## NbSi3C2Ge2 (P3m1)
LDA results
formation enthalpy: 0.17 eV atom⁻¹

## Ge₃Sn (P3m1)
r²SCAN+D3(BJ) results
formation enthalpy: 0.06 eV atom⁻¹

## W₄As₃Te₂I₃ (Pm)
PET-MAD-S 1.6 (machine-learned potential) results
remark: doubtful: it includes the strain energy of another functional's geometry
formation enthalpy: 0.15 eV atom⁻¹

## YScN₂ (R3̄m)
PET-MAD-S 1.6 (machine-learned potential) results
formation enthalpy: -2.06 eV atom⁻¹

## Fe₄O₃S₃ (R32)
PBEsol results
remark: not the ground state; doubtful: it includes the strain energy of another functional's geometry
formation enthalpy: -0.70 eV atom⁻¹

## PbMg4Se5 (Imm2)
MACE-MPA-0 (machine-learned potential) results
formation enthalpy: -1.07 eV atom⁻¹

## HfRu5 (F-43m)
PBE results
formation enthalpy: 0.12 eV atom⁻¹

## GeSiO₄ (P3), P3 ordered phase, 62% dissimilar pairs
PBE results
formation enthalpy: -2.19 eV atom⁻¹